formula	symmetry	system	method	remark	result
Al4HfNi2Zn	No. 139	Hf-site Ti (TiHf), sublattice concentration 1/4	PET-OMat-S (machine-learned potential)	-	substitution energy 0.04 eV
AlNbPd5	No. 123	neutral missing Al atom (VAl), 28 atoms per supercell, pure elements as reference	HSE	doubtful: it includes the strain energy of another functional's geometry	ΔEf 2.67 eV
Ir2Rh7	No. 162	-	r²SCAN	-	calculated VBM–CBM gap 0.00 eV
CaCsH4Rb	No. 63	-	revM06	doubtful: it includes the strain energy of another functional's geometry	Cs2CaH4–Rb2CaH4 mixing energy (I4/mmm endmembers as reference) 4.819 meV per atom
ordered Ga0.8Al0.2Sb	No. 119	-	GGA-PBEsol	doubtful: the gap is so narrow that the bands may be inverted	mh* (harmonic average over directions) 0.043 m₀
HfSe4Te4Zr3	No. 8	-	HSE06+D3(BJ)	doubtful: it includes the strain energy of another functional's geometry	E_form -1.26 eV per atom
ordered Mg0.5Zn1.5Rh	No. 11	(010) surface, 8.1 Å thick film	r²SCAN	-	E_surf 1.60 J m⁻²
YRh3B2	P6/mmm	Cl substituting for B, 1 in 12	GGA-PBEsol	-	substitution energy 2.04 eV
Al4CoIr5	-	(110) film, ≈8-Å-thick layer	GGA-PBEsol	-	cell length a 4.205 Å; cell parameter along the b axis 14.94 Å; mean nearest-neighbor separation 2.525 Å; thickness t measured between outermost atomic centres 6.649 Å
IrGaGe2	Cmcm	(110) surface, 3.6 Å film	r²SCAN	-	E_surf 0.91 J m⁻²
ZrAuZn2	-	(110) film, about 9 Å thick, with Cd for the outermost Zn	v2-sregTM	-	WF 4.03 eV
Sc5Si3	No. 140	(101) surface, 9.5 Å thick film	r²SCAN	-	E_surf 1.35 J m⁻²
BeCdSe2	No. 33	(100) surface, 6.7 Å thick film	GGA-PBEsol	-	E_surf 0.38 J m⁻²
HfNTi	No. 12	neutral Hf interstitial (Hf(i)), supercell size: 36 atoms	HSE	-	density of states N(E) averaged over approximately EF ± 0.4 eV 0.438 states/eV per atom
RbO3	P21/c	-	GGA-PBEsol	-	E_form -0.63 eV per atom
AgMn2Se4Sn	No. 121	-	DFT-LDA	-	density of states N(E) averaged over approximately EF ± 0.4 eV 0.331 states/eV per atom; max. atomic spin moment ms 4.270 μ_B
RuNi2Cu2Al5	P4/mmm	(110) surface, 6.3 Å film	r²SCAN	-	mean nearest-neighbor separation 2.489 Å; slab thickness d between the centres of the outermost atoms 4.312 Å; min. internuclear distance 2.379 Å
ordered SrMg0.8Zn0.2	No. 123	(101) surface, 11.9 Å thick film	HSE	-	calculated VBM–CBM gap 0.00 eV
calcium titanate-type Al2MgO4	-	Mg-site Mo (MoMg), sublattice concentration 1/6	TASK	-	total magnetization of the cell 3.996 μ_B; max. atomic spin moment ms 3.348 μ_B
Ni	Fm-3m	(110) surface, 6.1 Å film	GGA-PBEsol	-	density of states N(E) averaged over approximately EF ± 0.2 eV 1.760 states/eV per atom; spin polarization near the Fermi level -79.64 %; max. atomic spin moment ms 0.745 μ_B
Cd2Mg2S5Zn	No. 8	-	r²SCAN	doubtful	mh* (harmonic average over directions) 0.571 m₀
Ca2MgAg4Al3	P-4m2	Ga substituting for Mg, 1 in 4	OFR2	-	density of states N(E) averaged over approximately EF ± 0.4 eV 0.507 states/eV per atom
CaPdBN	P4/nmm	-	r²SCAN	-	average volume per atom 13.5 Å3/atom
CNb3Si	No. 63	C-site B (BC), sublattice concentration 1/6	GGA-PBEsol	-	density of states N(E) averaged over approximately EF ± 0.4 eV 0.422 states/eV per atom